{"formula": "Ge2 Ni2 Ti1 Zr1", "sg": "R3m", "xc": "vdW-DF3-opt2", "mean atomic volume [Å³ per atom]": 15.7}